{"compound": "Ti8ON4", "space_group": "P-4m2", "method": "DFT-r2SCAN", "V/N [Å³ per atom]": 11.5}
{"compound": "Ba3Fe3N5", "space_group": "P-1, #2", "method": "DFT-r2SCAN", "calculated density [g/cm3]": 5.80, "energy relative to the most stable decomposition products [meV atom⁻¹]": 19, "cohesion energy [eV per atom]": 4.56, "electronic density of states at the Fermi level N(EF) [per eV per atom]": 0.19}
{"compound": "NiRhAl2", "space_group": "Fm-3m, #225", "method": "DFT-PBEsol", "bulk modulus [GPa]": 190}
{"compound": "CuZr8N8S5(001)", "space_group": "P2/m, #10", "system": "slab: large", "method": "the study of adsorption in BEEF-vdW (on RPBE's structures)", "BEEF-vdW ensemble spread of the H* binding energy [eV]": 0.11, "BEEF-vdW ensemble standard deviation of the OH adsorption energy [eV]": 0.30, "BEEF-vdW ensemble uncertainty in the adsorption energy difference between H and OH [eV]": 0.22}